Calculated properties

According to r2SCAN ΔSCF on r2SCAN+rVV10 geometries, an O atom (bonded to C, and to 2 W of the surface) of intact adsorbed RuCpEt(CO)2 on bare W(110) (coverage 0.88 per nm²) (remark: not checked against measurements) has a core-level O 1s binding-energy shift (relative to O bonded to C in gaseous RuCpEt(CO)2, after adding the adsorbate-free surface's work function) of -2.41 eV, an initial-state part of the O 1s shift (relative to O bonded to C in gaseous RuCpEt(CO)2, after adding the adsorbate-free surface's work function) of 0.66 eV and a final-state (screening) part of the O 1s shift (relative to O bonded to C in gaseous RuCpEt(CO)2, after adding the adsorbate-free surface's work function) of -3.07 eV.